Computed values

With r2SCAN, we obtain for an O atom (bonded to 1 In and 2 Ga; 3.87 Å from the defect) at interstitial H (charge -1; as H on metal; nearest metals Ga at 1.7 Å, Zn at 1.8 Å, Zn at 2.7 Å, Ga at 3.0 Å and Ga at 3.1 Å) in amorphous In-Ga-Zn oxide (In:Ga:Zn = 2:2:1) (remark: not checked against measurements; a learned potential made the glass; usually not the lowest form at this charge; without the cell's charged background, about 0.2 eV higher per unit of positive charge; with the core hole its sign may differ) a ΔE_B(O 1s, initial state) with respect to the pristine-film O average of 0.04 eV and an initial-state ΔBE(O 1s) vs. the same atom without the defect of -0.05 eV. Calculations on an O atom (bonded to 2 Ga and 1 Zn; 3.92 Å from the defect) at interstitial H (charge +1; as a hydroxyl; nearest metals Ga at 2.4 Å, In at 2.7 Å, In at 2.7 Å, Ga at 3.0 Å and Zn at 3.3 Å) in amorphous 1:3:2 indium-gallium-zinc oxide with r2SCAN (remark: not checked against measurements; a learned potential made the glass; without the cell's charged background, about 0.2 eV higher per unit of positive charge; with the core hole its sign may differ) yield a ΔE_B(O 1s, initial state) with respect to the pristine-film O average of 0.15 eV and an initial-state ΔBE(O 1s) vs. the same atom without the defect of 0.07 eV.